First-principles data

1. Ca-Rh-Pt-Zn compound Ca2RhPtZn (Imm2, #44), (011) face, Zn-terminated, with Rh beneath: r2SCAN meta-GGA E_vac − E_F 4.00 eV